Simulation summary

triclinic Sr8Ga16S31 in P1 | r²SCAN | net magnetic moment: 0.0 μB/atom
Ti3Bi in Cmcm | r²SCAN | net magnetic moment: 0.0 μB/atom
tetragonal Hf2GeSiO8 in I-4 | HSE06 | net magnetic moment: 0.0 μB/atom
orthorhombic Lu2Ir in Pnma | r²SCAN+rVV10 | net magnetic moment: 0.0 μB/atom